Simulation summary

According to PBEsol ΔSCF on r2SCAN+rVV10 geometries, a surface Co atom (bonded to 9 Co, and to O of the adsorbate; 0.2 Å above the adsorbate-free surface's top heavy atom) beside intact adsorbed BuOH on bare Co(0001) slab (coverage 1.19 per nm²) (remark: its lab check passed, but had no case like this; about the mean of a spin-split line) has a core-level Co 2p3/2 binding-energy shift (relative to the substrate's own line) of -0.14 eV.
At the optB88-vdW on rev-vdW-DF2 geometries level, an ordered monolayer of the amine C4H11N (R-NH2 → RNH2*, R = butyl) on adsorbate-free β-phase Mo₂N(001) (3.69 molecules per nm², 2 per cell) (remark: not checked against measurements; r2SCAN+rVV10's magnetism here may be an artefact; noisy by about 0.05 eV) shows a work function of the uncoated surface of 4.15 eV.
According to ωB97M-V/SMD//B3LYP-D4, Mo-O bond breaking by OH⁻(aq) in MoO₃ modeled as a MoO₂(OH)-OMoO₂OH cluster (1 further explicit water, etchant at 1 mol/L, hydrolysis) (remark: this method missed its lab check; the change with temperature is unreliable; the metal has fewer neighbors than in many solids, so may react far more easily than its film; the metal may hold too few waters; with so few waters the barrier may be far off; ωB97M-V's barriers on metals are below measured ones; forms with a further bridge, which can be much lower, were left out) has a Gibbs energy barrier at 80 °C (largest rise from the reactants or any minimum reached first) of 11.1 kJ/mol and a log10 of the Eyring rate per bond in s⁻¹ (80 °C, 1 mol/L of etchant) of 11.2.
According to HISS, a near-interface Ga dangling bond with three As back-bonds at HfO₂/GaAs(110) (1.0 Å into the GaAs from interface 2, the lower (110) face of GaAs against HfO2, total charge 0, reaction: Ga• + H2O → Ga-OH + H) (remark: one path at one site in one model; the dangling bond's spin starts on another atom; the released atom ends up bonded, not free; not checked against measurements) has an energy of the transition state relative to the neutral dangling bond alone and H2O in the gas of 0.71 eV and an energy of the final state relative to the neutral dangling bond alone and H2O in the gas of -0.42 eV.
At the HSE06 hybrid DFT level, the Fᵢ defect in bixbyite indium sesquioxide (net spin 1 μB at charge 0 and 0 μB at charge -1) (remark: one vibration describes it poorly; such barriers missed their lab check, and real ones can be far lower) shows a classical capture barrier from the configuration-coordinate curves (electron capture at charge 0) of 0.00 eV.
At the r2SCAN+rVV10//rev-vdW-DF2 level, the dissociation of adsorbed CH₃CHCH₃ into adsorbed CH₃CHCH₂ and H on Si/Ti-terminated C54 TiSi₂(131) (a < b < c setting) (remark: not checked against measurements) shows a reaction energy (each species adsorbed separately) of 0.18 eV.
According to HSE06 hybrid DFT, Si_db + Cl (site back-bonded to three Si) near the interface of a Si₂N₂O film on a Si(001) substrate (1.0 Å into the Si from interface 2) (remark: one site in one model; shallow levels aren't counted; a lower structure may be missing) has a stable charge across the gap of Si of 0.00 e.
At the TASK level, vacant O site near the boundary between non-crystalline HfO₂ and non-crystalline In₂O₃ (3.2 Å into the amorphous HfO2 from interface 1, at a site bonded to 3 Hf) (remark: one site in one model; shallow levels aren't counted; the defect moves or rebonds away from this site; a nearby site is lower; a lower state of another sort isn't counted; a lower structure may be missing) shows a stable charge across the gap of amorphous In2O3 of 2 e.
At the HSE06 on r2SCAN geometries level, a Zn atom (neighbours O at 1.90, 1.97, 2.01 and 2.15 Å; nearest metal Zn at 2.70 Å; 2.72 Å from the defect) at an O vacancy (charge +2; the missing O was bonded to 4 Zn; nearest metals Zn at 1.7 Å, Zn at 2.4 Å, Zn at 2.7 Å, Zn at 2.9 Å and In at 3.1 Å) in amorphous indium zinc oxide with an atomic In:Zn ratio of 1:5 (remark: such values missed their lab check; a learned potential made the glass; includes a lasting rearrangement of the glass) shows a quadrupole coupling C_Q of ⁶⁷Zn of -26.5 MHz and a field-gradient asymmetry η of 0.68.
According to rev-vdW-DF2, CH3CH(CH3)OH adsorbed on Mo(110) precovered with 10.7 CO per nm² (1.12 nm² cell) (remark: this method missed its lab check on clean surfaces; it binds differently on the clean surface) has a change in adsorption energy from the clean surface (positive if weaker) of 0.78 eV.
According to r2SCAN+rVV10//rev-vdW-DF2, the reaction SiH4* → SiH3* + H* on Si-terminated Mo3Si(110) precovered with 8.9 Si per nm² (1.35 nm² cell) (remark: not checked against measurements) has a reaction energy (each species adsorbed separately) of -1.16 eV.
At the HSE06-D3(BJ)//r2SCAN+rVV10 level, the reaction O-H* + O-GaMe2* → (O)2GaMe* + CH4 (later ligand exchange; following O-H* + GaMe3 → O-GaMe2* + CH4; the grafted Ga is bonded to one O and one OH of the surface) on OH-functionalized Si(100)-(2×1) with one OH/H pair on each dimer, identically oriented throughout the row (1.18 nm² cell) (remark: not checked against measurements) shows a reaction energy (to the separated products) of -0.09 eV, a reaction energy (to the adsorbed products, before desorption) of -0.28 eV and a desorption energy of the gaseous product of 0.19 eV.
According to r2SCAN+rVV10, the Re cluster of 2 atoms on β-Si₃N₄(101̄0) carrying 4.5 NH₂/nm² and 4.5 NH/nm² (unreacted with the surface) (remark: this method missed its lab check; may include a change of the surface itself; the flat form isn't level) has an energy of the heaped or upright form less the flat-lying form of 0.21 eV.
According to LAK on r2SCAN geometries, an H atom (neighbours Zn at 1.64 Å (which has 3 O), In at 2.24 Å (5 O); nearest O at 2.61 and 2.70 Å) at an O vacancy with one H 2.7 Å away (charge -1; as H on metal; the missing O was bonded to 1 In, 1 Ga and 1 Zn; the metals nearest to the vacant site are Ga at 1.6 Å, Zn at 1.7 Å, In at 2.3 Å, Zn at 3.2 Å and Zn at 3.7 Å) in amorphous In-Ga-Zn oxide (In:Ga:Zn = 5:1:6) (remark: such values missed their lab check, which had only other elements; a learned potential made the glass; it may ionize in a larger cell; metals trap two of the electrons, and in HSE06 such forms are almost never as stable as charge +1) has a quadrupole coupling C_Q of ²H of 0.044 MHz and a field-gradient asymmetry η of 0.42.
According to RPBE//rev-vdW-DF2, Ru(cymene)(chd) adsorbed on Ru(10-15) precovered with 5.9 CO per nm² (1.69 nm² cell, chd: 1,3-cyclohexadiene, cymene: p-cymene) (remark: the same calculation in rev-vdW-DF2 missed its lab check on clean surfaces; an adsorbate's ring lies on the surface, and has nearly left its metal) has an adsorption energy (negative if bound) of 1.31 eV and a change in adsorption energy from the clean surface (positive if weaker) of 3.36 eV.
According to DD-PBE0 on HSE06 geometries, the Mn_Ga-B_Ga associate in hexagonal gallium(III) nitride (charge 0, spin 2, about C1 symmetry, nucleus: Ga with 4 N at 1.92 to 1.95 Å, 3.2 Å from the atom with the most spin) has a quadrupole coupling eQVzz/h of ⁶⁹Ga of 1.29 MHz and a net spin on the atom (in its Voronoi cell) of 0.009 electrons.